Computed values

With HSE06 hybrid DFT, we obtain for RbCrI3 (C2/m) an average I-site bond length (first coordination sphere) of 2.857 Å.

With r2SCAN+D3(BJ), we obtain for monoclinic C6H4INO (P2_1) an average I-site bond length (first coordination sphere) of 2.095 Å.

Calculations on monoclinic GeI4 (C2/c) with HSE06+D3 yield an average I-site bond length (first coordination sphere) of 2.511 Å.

Calculations on GeIBr (C2/m) with r2SCAN+rVV10 yield an average I-site bond length (first coordination sphere) of 2.930 Å.

With rVV10, we obtain for monoclinic C10H4I2N4S4 (P2_1/c) an average I-site bond length (first coordination sphere) of 2.107 Å.

With HSE06+D3, we obtain for monoclinic CI3F3Si (C2/m) an average I-site bond length (first coordination sphere) of 2.411 Å.